formula; case; functional; remark; ¹⁷O C_Q [MHz]
low-density amorphous InGaZnO4 (5.53 g/cm³); O atom (bonded to 2 In and 1 Ga at 1.84 to 2.15 Å), quenched, defect-free, sample ID 2; LAK on r2SCAN geometries; "such values missed their lab check; a learned potential made the glass"; 4.87